Simulation summary

Cs3FO4Te (P-43m), (111)-plane biaxial strain: +3%, cell clamped out of plane
functional: r2SCAN
static dielectric constant κ: 9.4

CuO3V (Cm)
functional: PBEsol
remark: doubtful
static dielectric constant κ: 9.7

Ag2Al2SSe3 (C2), +3.6% uniaxial strain along [100]
functional: r2SCAN
static dielectric constant κ: 8.4

cubic CdO2 (Pa-3)
functional: PBEsol
static dielectric constant κ: 10.2